At the LAK on r2SCAN geometries level, Pmc2₁ MgZnO2 with an Hf-for-Mg substitution level of 3.12% (6.6×10²⁰ cm⁻³) (ordered alloy, periodically repeated neutral dopants, lattice constants fixed at the undoped r2SCAN values, no SOC) (remark: not checked against measurements) shows an impurity scattering potential for electrons (rms matrix element times cell volume) at q = 0.56 Å⁻¹ and 0.78 eV from the conduction band edge of 110 eV Å³.

According to LAK on r2SCAN geometries, Ge_Ti-doped TiO2 anatase (I41/amd) at 6.25% Ti-site occupancy (1.8×10^21 cm^-3) (without spin-orbit coupling, periodic arrangement of neutral dopant atoms, undoped bulk r2SCAN cell dimensions) (remark: not checked against measurements) has an impurity scattering potential for electrons (rms matrix element times cell volume) at q = 0.66 Å⁻¹ and 0.12 eV from the conduction band edge of 38 eV Å³.

At the HSE06 on r2SCAN geometries level, MgZnO2(Pmc21):Al_Zn 6.25%, 1.3×10²¹ cm⁻³ (ordered alloy, periodically repeated neutral dopants, lattice constants fixed at the undoped r2SCAN values, no SOC) (remark: not checked against measurements) shows an impurity scattering potential for electrons (rms matrix element times cell volume) at q = 0.74 Å⁻¹ and 1.26 eV from the conduction band edge of 15 eV Å³.

According to r²SCAN, Cl_Se-doped wurtzite CdSe (P63mc, 1.39% of Se sites, 2.4×10²⁰ cm⁻³) (periodic impurity array (q = 0), undoped r2SCAN+rVV10 latt. params., w/o SOC) (remark: not checked against measurements) has an impurity scattering potential for electrons (rms matrix element times cell volume) at q = 0.30 Å⁻¹ and 0.56 eV from the conduction band edge of 120 eV Å³.

At the LAK on r2SCAN geometries level, Sb-substituted Zn2SnO4 (P4122) (3.12% Zn-site substitution, [Sb] = 7.7×10²⁰ cm⁻³) (dopants: neutral and periodic, site neighbors: 4 O, lattice: undoped r2SCAN, site symmetry: 2, SOC: off) (remark: not checked against measurements) shows an impurity scattering potential for electrons (rms matrix element times cell volume) at q = 0.63 Å⁻¹ and 1.11 eV from the conduction band edge of 200 eV Å³.

According to LAK on r2SCAN geometries, P63mc GaN containing 2.7×10²¹ cm⁻³ of P_N substitutional defects (6.25% of N sites) (without spin-orbit coupling, periodic arrangement of neutral dopant atoms, undoped bulk r2SCAN cell dimensions) (remark: not checked against measurements) has an impurity scattering potential for electrons (rms matrix element times cell volume) at q = 0.61 Å⁻¹ and 1.21 eV from the conduction band edge of 36 eV Å³.

At the TASK on r2SCAN geometries level, InAlP2 (P-4m2) with Te on 1.56% of the P sites (3.4×10²⁰ cm⁻³) (ordered alloy, periodic array of neutral dopants, at the undoped r2SCAN lattice, no spin-orbit coupling) (remark: not checked against measurements) shows an impurity scattering potential for electrons (rms matrix element times cell volume) at q = 1.11 Å⁻¹ and 0.14 eV from the conduction band edge of 120 eV Å³.

At the TASK on r2SCAN geometries level, InSb (F-43m) at a substitutional Bi doping level of 2.3×10²⁰ cm⁻³ (Sb-site dopant fraction x = 1.56%) (periodic impurity array (q = 0), undoped r2SCAN+rVV10 latt. params., w/o SOC) (remark: not checked against measurements) shows an impurity scattering potential for electrons (rms matrix element times cell volume) at q = 0.83 Å⁻¹ and 0.75 eV from the conduction band edge of 26 eV Å³.

At the TASK on r2SCAN geometries level, Mo_Ge-doped rutile-type GeO2 (P42/mnm) at 4.17% Ge-site occupancy (1.5×10^21 cm^-3) (without spin-orbit coupling, periodic arrangement of neutral dopant atoms, undoped bulk r2SCAN cell dimensions) (remark: not checked against measurements) shows an impurity scattering potential for electrons (rms matrix element times cell volume) at q = 0.73 Å⁻¹ and 1.54 eV from the conduction band edge of 41 eV Å³.

According to HSE06 on r2SCAN+rVV10 geometries, 2H-phase WSe2 (P63/mmc) with 2.08% S-for-Se substitution (dopant concentration 6.7×10²⁰ cm⁻³) (bulk layered host at its undoped r2SCAN+rVV10 lattice constants, regularly spaced neutral dopants, without spin-orbit effects) (remark: not checked against measurements) has an impurity scattering potential for electrons (rms matrix element times cell volume) at q = 0.64 Å⁻¹ and 0.01 eV from the conduction band edge of 6 eV Å³.

At the HSE06 on r2SCAN geometries level, MgZnO2(Pmc21):In_Zn 6.25%, 1.3×10²¹ cm⁻³ (ordered alloy, periodically repeated neutral dopants, lattice constants fixed at the undoped r2SCAN values, no SOC) (remark: not checked against measurements) shows an impurity scattering potential for electrons (rms matrix element times cell volume) at q = 0.74 Å⁻¹ and 1.26 eV from the conduction band edge of 190 eV Å³.

At the LAK on r2SCAN geometries level, MgZnO2(Pmc21):Si_Mg 6.25%, 1.3×10²¹ cm⁻³ (ordered alloy, periodically repeated neutral dopants, lattice constants fixed at the undoped r2SCAN values, no SOC) (remark: not checked against measurements) shows an impurity scattering potential for electrons (rms matrix element times cell volume) at q = 0.74 Å⁻¹ and 1.26 eV from the conduction band edge of 49 eV Å³.

At the r²SCAN level, wurtzite CdS (P63mc) with Ga on 2.78% of the Cd sites (5.5×10²⁰ cm⁻³) (periodic array of neutral dopants, at the undoped r2SCAN+rVV10 lattice, no spin-orbit coupling) (remark: not checked against measurements) shows an impurity scattering potential for electrons (rms matrix element times cell volume) at q = 0.47 Å⁻¹ and 0.85 eV from the conduction band edge of 160 eV Å³.

According to TASK on r2SCAN geometries, GaSb (F-43m) at a substitutional Sn doping level of 2.7×10²⁰ cm⁻³ (Ga-site dopant fraction x = 1.56%) (periodic impurity array (q = 0), undoped r2SCAN+rVV10 latt. params., w/o SOC) (remark: not checked against measurements) has an impurity scattering potential for electrons (rms matrix element times cell volume) at q = 0.89 Å⁻¹ and 0.18 eV from the conduction band edge of 86 eV Å³.

At the LAK on r2SCAN+rVV10 geometries level, 2H-phase WSe2 (P63/mmc) with 1% Te-for-Se substitution (dopant concentration 3.2×10²⁰ cm⁻³) (bulk layered host at its undoped r2SCAN+rVV10 lattice constants, regularly spaced neutral dopants, without spin-orbit effects) (remark: not checked against measurements) shows an impurity scattering potential for electrons (rms matrix element times cell volume) at q = 0.76 Å⁻¹ and 0.01 eV from the conduction band edge of 7 eV Å³.

According to r²SCAN, the β polymorph of Ga2O3 (C2/m) with 9.5×10²⁰ tantalum atoms per cm³ in place of 2.5% of its gallium atoms (neutral impurity under periodic boundary conditions, site surrounded by 6 O, site-symmetry group m (Cs), cell held at the undoped r2SCAN lattice, without spin-orbit coupling) (remark: not checked against measurements) has an impurity scattering potential for electrons (rms matrix element times cell volume) at q = 0.67 Å⁻¹ and 1.19 eV from the conduction band edge of 14 eV Å³.